DFT results

formula; symmetry; system; functional; softest optical mode frequency at q = 0 (negative if unstable) [cm⁻¹]
Mo5Nb2Ta; I4/mmm, no. 139; -; PET-OMat-S (machine-learned potential); 144.9
AuLiP2; C2/m, no. 12; -; GGA-PBEsol; 97.34
In3GaP2Sb2; R3m; +3.6% biaxial strain in the (0001) plane, other dimensions held; SevenNet-0 (machine-learned potential); 30.96
YK2O6I; Fm-3m, no. 225; under biaxial strain of +2% in the (001) plane; HSE; 111.4